DFT results

crystal; space group; method; remark; energy of formation [eV/atom]
In7P3Bi2Sb2; R3m; DFT-LDA; doubtful: it includes the strain energy of another functional's geometry; -0.05
rhombohedral LaInTe2; R3m; PET-MAD-S 1.6 (machine-learned potential); -; -1.23
tetragonal Al8As3N5; I-4m2; optB86b-vdW; doubtful: it includes the strain energy of another functional's geometry; -0.78
cubic CoPt3Si8; Pm-3m; AM05; -; -0.56
tetragonal Mg2TaPt3; P4/mmm; DFT (PBEsol); -; -0.76
orthorhombic ZrPSe; Immm; PET-OMat-S (machine-learned potential); -; -1.12
tetragonal ordered Zr0.75Ti0.25TaSi; I4mm; DFT (PBEsol); -; -0.70
tetragonal Ti4W; I4/m; PET-OMat-S (machine-learned potential); -; 0.02
tetragonal CuAuZnGeS4; I-4; r2SCAN meta-GGA; -; -0.44
cubic MgScNiCu; F-43m; r2SCAN meta-GGA; -; -0.25
CsRbPtH2; R3m; r²SCAN+rVV10; -; -0.36
trigonal ordered Ta0.5Nb0.5Mo2; P-3m1; AM05; doubtful: it includes the strain energy of another functional's geometry; -0.10
tetragonal Ba3Lu2Se6; I4/mmm; MACE-MPA-0 (machine-learned potential); -; -1.90
CaRu2As2; I4/mmm; SCAN; doubtful: it includes the strain energy of another functional's geometry; -0.77
monoclinic In2Al2N3As; Cm; OFR2; doubtful: it includes the strain energy of another functional's geometry; -0.49
HfTaNi6; P-6m2; PET-OMat-S (machine-learned potential); -; -0.44